DFT results

MACE-MPA-0+D3(BJ) (machine-learned potential) gives hexagonal BaSrMn2O6 (P-6m2) (remark: not the ground state; doubtful: the cell and its end members may not have kept one structure) a ΔE_mix vs. P63/mmc BaMnO3 and P63/mmc SrMnO3 of 15.01 meV per atom.